{"compound": "Mo3ZrSe3Te5", "space_group": "Pm", "system": "isolated sheet, 2 layers", "method": "PBE+D3(BJ)", "mean nearest-neighbor separation [Å]": 2.650, "out-of-plane distance between the outermost atoms [Å]": 23.91, "average interlayer spacing [Å]": 13.17}
{"compound": "mohite (dicopper tin trisulfide)", "system": "(010) face, 17.2 Å film", "method": "PBEsol", "mean nearest-neighbor separation [Å]": 2.287, "vertical distance between the film's topmost and bottommost nuclei [Å]": 15.65, "shortest interatomic distance d_min [Å]": 2.201}
{"compound": "LiLu2Pt", "space_group": "Fm-3m", "system": "(110) surface, 7.2 Å film", "method": "r2SCAN", "mean nearest-neighbor separation [Å]": 2.901, "vertical distance between the film's topmost and bottommost nuclei [Å]": 6.853, "shortest interatomic distance d_min [Å]": 2.765}
{"compound": "antifluorite dipotassium sulfide (111) surface", "system": "4.2 Å film", "method": "LDA", "mean nearest-neighbor separation [Å]": 3.109, "vertical distance between the film's topmost and bottommost nuclei [Å]": 2.092, "shortest interatomic distance d_min [Å]": 3.109}
{"compound": "SnZrSe4", "space_group": "P2/m", "system": "isolated sheet, 2 layers", "method": "PBE+D3(BJ)", "mean nearest-neighbor separation [Å]": 2.690, "out-of-plane distance between the outermost atoms [Å]": 9.313, "average interlayer spacing [Å]": 6.101}
{"compound": "silicon dioxide (010) surface", "space_group": "Pna21", "system": "7.1 Å film", "method": "PBE", "mean nearest-neighbor separation [Å]": 1.589, "vertical distance between the film's topmost and bottommost nuclei [Å]": 6.140, "shortest interatomic distance d_min [Å]": 1.523}
{"compound": "AgCuBr2 (11-20) surface", "space_group": "R3m", "system": "4.1 Å film", "method": "PBEsol", "mean nearest-neighbor separation [Å]": 2.396, "vertical distance between the film's topmost and bottommost nuclei [Å]": 2.689, "shortest interatomic distance d_min [Å]": 2.333}
{"compound": "cesium chloride", "system": "film with its surfaces parallel to the (001) planes, about 14 Å thick, with Rb for the outermost Cs", "method": "PBEsol", "mean nearest-neighbor separation [Å]": 3.298, "out-of-plane distance between the outermost atoms [Å]": 10.14, "nearest-neighbor distance between a substituted site and the rest of the film [Å]": 3.233}